We ran hybrid DFT (HSE06) on Pb substituting for Si in SrAuSi (P-6m2) (1 in 8) and found that its DOS within ~0.4 eV of EF is 0.439 states/eV per atom.
When the (101) face of tetragonal Ti3Fe2Al (#123) (5.6 Å thick) is calculated with DFT (PBEsol), the work function is 4.04 eV.
We ran DFT (PBEsol) on a neutral chromium vacancy in tetragonal InCrFBr2 (#123) (supercell size: 30 atoms) and found that its DOS within ~0.4 eV of EF is 0.208 states/eV per atom, its degree of spin polarisation around EF is 99.27 %, its M_tot per cell is 18 μ_B and its largest local spin magnetic moment μ_spin is 3.083 μ_B.
When a neutral tin vacancy in trigonal MgGa2SnO6 (#164) (40 atoms per supercell, pure elements as reference) is calculated with DFT (LDA) (remark: doubtful: it includes the strain energy of another functional's geometry), the formation enthalpy is 10.37 eV.
We ran DFT (PBEsol) on Bi5Se8 (F-43m) and found that its lowest optical phonon frequency at Γ (imaginary shown as negative) is 25.64 cm-1.
We ran DFT (r2SCAN) on the (110) face of tetragonal VO2 (#87) (14.1 Å thick) and found that its work function is 5.83 eV. Experiment gives VO2 (P21/c) a work function of 4.81 eV.
When neutral antisite nickel on the phosphorus sublattice in trigonal ScNi2P2 (#164) (supercell size: 30 atoms) is calculated with hybrid DFT (HSE06), the DOS within ~0.4 eV of EF is 0.502 states/eV per atom.
We ran MACE-MPA-0 (machine-learned potential) on Ta6CrGa (Pm-3) and found that its average volume per atom is 16.9 Å^3/atom.
When a neutral native tantalum interstitial in trigonal Ti3Ta4NbC4 (#156) (48 atoms per supercell, pure elements as reference) is calculated with DFT (r2SCAN), the formation enthalpy is 4.44 eV.
We ran DFT (PBEsol) on Cd substituting for Al (6-fold site) in Bi2Al4O9 (Pbam) (1 in 8) (remark: doubtful) and found that its M_tot per cell is 0.500 μ_B and its largest local spin magnetic moment μ_spin is 0.087 μ_B.
When a thin (100)-oriented layer of RuIr2Co (~8 Å thick ({110} of the parent tetragonal lattice), outermost Ru replaced by Pt) is calculated with DFT (PBEsol) (remark: doubtful), the DOS within ~0.2 eV of EF is 1.376 states/eV per atom, the degree of spin polarisation around EF is -7.61 % and the largest local spin magnetic moment μ_spin is 1.496 μ_B.
When rhombohedral RhAl3S6 (#148) is calculated with SevenNet-l3i5+D3(BJ) (machine-learned potential), the G_Hill is 39.50 GPa, the polycrystalline Young's modulus (Hill) is 103.1 GPa, the elastic tensor component C11 is 160.5 GPa, the elastic tensor component C12 is 66.91 GPa, the elastic tensor component C13 is 60.02 GPa and the elastic tensor component C33 is 112.4 GPa.
We ran hybrid DFT (HSE06) on Al substituting for Ge (site 4 of 8) in SnGe8Si (R3m) (1 in 24) and found that its DOS within ~0.4 eV of EF is 0.101 states/eV per atom.
When indium on the gallium site in tetragonal Zr4GaSi (#97) (1-in-4 replacement) is calculated with DFT (LDA), the DOS within ~0.4 eV of EF is 0.873 states/eV per atom.
When the neutral oxygen interstitial in orthorhombic Cd3S2Se (#71) (supercell size: 30 atoms) is calculated with TASK, the calculated widest band gap in the vicinity of the Fermi level is 1.422 eV and the calculated energy gap between occupied and unoccupied states is 1.422 eV.
When a neutral oxygen vacancy (site 2 of 3) in monoclinic MgNi2O4 (#12) (supercell size: 28 atoms) is calculated with DFT (PBEsol), the DOS within ~0.4 eV of EF is 0.425 states/eV per atom, the degree of spin polarisation around EF is 50.55 %, the M_tot per cell is 7.571 μ_B and the largest local spin magnetic moment μ_spin is 1.222 μ_B.
We ran DD-RSH-CAM on trigonal ordered In0.125Ga0.875Te0.375Se0.625 (#156) and found that its calculated widest band gap in the vicinity of the Fermi level is 1.330 eV and its calculated energy gap between occupied and unoccupied states is 1.330 eV.
We ran SevenNet-0 (machine-learned potential) on molybdenum on the niobium site in tetragonal MgNbPd6 (#123) (1-in-4 replacement) and found that its substitution energy E_sub is 1.25 eV.
When InGa4P5 (R3m) is calculated with r²SCAN+D3(BJ)-ATM, the calculated Eg (direct) is 1.530 eV.
We ran hybrid DFT (HSE06) on MnBiAsO5 (P-1) and found that its calculated widest band gap in the vicinity of the Fermi level is 3.799 eV, its calculated energy gap between occupied and unoccupied states is 3.799 eV and its largest local spin magnetic moment μ_spin is 4.403 μ_B.
When monoclinic In3Ga2AlSb6 (#6) is calculated with HSEsol, the calculated widest band gap in the vicinity of the Fermi level is 0.733 eV and the calculated energy gap between occupied and unoccupied states is 0.733 eV.
We ran DFT (PBEsol) on the (100) face of tetragonal MnPt7Si2 (#139) (7.9 Å thick) (remark: not the ground state) and found that its DOS within ~0.2 eV of EF is 0.581 states/eV per atom, its degree of spin polarisation around EF is 3.01 % and its largest local spin magnetic moment μ_spin is 4.021 μ_B.
When tetragonal Sc2FeAg (#123) is calculated with WC (remark: doubtful: it includes the strain energy of another functional's geometry), the formation enthalpy is -0.26 eV atom⁻¹.
When Fe substituting for Ir in La2IrGe3 (Fmmm) (1 in 4) is calculated with DFT (PBEsol), the DOS within ~0.4 eV of EF is 0.566 states/eV per atom, the degree of spin polarisation around EF is -13.90 %, the M_tot per cell is 1.261 μ_B and the largest local spin magnetic moment μ_spin is 1.698 μ_B.
When palladium on the copper site in orthorhombic LaCuO3 (#74) (1-in-8 replacement) is calculated with r²SCAN+rVV10, the DOS within ~0.4 eV of EF is 0.238 states/eV per atom.
We ran DFT (PBEsol) on monoclinic Co3CuAl (#10) and found that its total magnetic moment per atom is 0.73 μ_B/atom.
We ran OFR2 on the (10-10) surface of ScNiAl (P-62m) (17.7 Å film) and found that its DOS within ~0.2 eV of EF is 0.816 states/eV per atom.
We ran MACE-MPA-0+D3(BJ) (machine-learned potential) on a neutral native oxygen interstitial in cubic K4Ta3BiO12 (#229) (40 atoms per supercell, pure elements as reference) and found that its formation enthalpy is 1.98 eV.
When the (11-20) face of rhombohedral RuTlF6 (#166) (7.7 Å thick) is calculated with DFT (r2SCAN), the electron affinity χ is 6.74 eV.
We ran hybrid DFT (HSE06) on rhombohedral Mg4ZrNb3N8 (#166) and found that its DOS within ~0.4 eV of EF is 0.212 states/eV per atom.
We ran PET-MAD-S 1.6 (machine-learned potential) on the (11-20) face of rhombohedral V2AlC (#160) (8.6 Å thick) and found that its surface energy per unit area is 2.89 J m-2.
We ran DFT (r2SCAN) on lead on the aluminum site (next to 12 Ag) in triclinic Ag7Al3 (#2) (1-in-9 replacement) and found that its substitution energy E_sub is 0.77 eV.